r²SCAN predicts that an O atom (bonded to 2 In and 1 Zn at 1.88 to 2.10 Å) in InGaZnO4 in the amorphous phase (undefected host, quenched structure no. 3) (remark: such values missed their lab check; a learned potential made the glass) has a ¹⁷O quadrupole coupling constant (C_Q) of 5.02 MHz and an EFG asymmetry parameter η of 0.38.